A sheet of ZnTiAs2S8 (space group C2) (1 layer) was studied in r²SCAN+D3(BJ), where its mean nearest-neighbour (NN) spacing equals 2.198 Å, its thickness d from the bottommost to the topmost atom equals 3.870 Å, its a equals 8.102 Å and its unit-cell parameter b equals 10.86 Å.